First-principles data

Hf4ZrC4P [R3m] by LAK -> V/N 14 Å3/atom
HfWN2 [P-6m2, hexagonal] by DFT-r2SCAN -> electronic density of states near the Fermi level (within about 0.2 eV) 0.278 states/eV per atom
Ba2PbSnO6 [Fm-3m, cubic] by DFT-PBE -> calculated band gap 0.0 eV
ScInN2 [P4/mmm], +1.2% uniaxial strain along [110] by DFT-PBE -> min. optical phonon freq. at Γ (imag. as negative) 134.7 cm^-1